formula; symmetry; case; theory; result
TiO₃; P6₃22, no. 182; in the IrO₃ lattice; DFT (PBEsol); "electronic density of states near the Fermi level (within about 0.2 eV) 0.320 states/eV per atom; spin polarization around the Fermi energy -99.94 %; largest on-site spin moment 0.658 Bohr magnetons"
LaLiZn₂Al; Imm2, no. 44; -; OFR2; electronic density of states near the Fermi level (within about 0.2 eV) 0.762 states/eV per atom
PdSnBi₂; Cmmm, no. 65; in the PdSnSb₂ lattice; optB88-vdW; electronic density of states near the Fermi level (within about 0.2 eV) 0.562 states/eV per atom
SrCo₂Ge₂; I4/mmm, no. 139; in the SrRu₂Ge₂ lattice; optPBE-vdW; "electronic density of states near the Fermi level (within about 0.2 eV) 0.675 states/eV per atom; spin polarization around the Fermi energy 5.00 %; largest on-site spin moment 0.592 Bohr magnetons"
CaCuO₂; P4/mmm, no. 123; -; r2SCAN+rVV10; "electronic density of states near the Fermi level (within about 0.2 eV) 0.171 states/eV per atom; Fermi velocity averaged over the Fermi surface 6.843 10⁵ m/s"
Zn₃C; R3̄m, no. 166; -; HSE06 hybrid DFT; "electronic density of states near the Fermi level (within about 0.2 eV) 0.277 states/eV per atom; Fermi velocity averaged over the Fermi surface 9.174 10⁵ m/s"
W₄Ti₃; R3m, no. 160; -; r2SCAN+D3(BJ)-ATM+SOC; electronic density of states near the Fermi level (within about 0.2 eV) 0.932 states/eV per atom
Ge₈SiC; Imm2, no. 44; -; r2SCAN meta-GGA; electronic density of states near the Fermi level (within about 0.2 eV) 0.049 states/eV per atom